Computed values

free-standing Hf₀.₅Zr₀.₅O₂ slab (parent phase: polar orthorhombic Pca21, orientation: (101), cation layers: 8), P ∥ c, alt. Hf/Zr planes, Cl⁻ ads. on (+) face, H⁺ ads. on (−) face, 1 each per 37 Å² | r2SCAN+rVV10 (remark: not checked against measurements) | mean bond length in cation layer 7 (counted from the polarization's positive face) 2.134 Å | mean bond length in cation layer 8 (counted from the polarization's positive face) 2.071 Å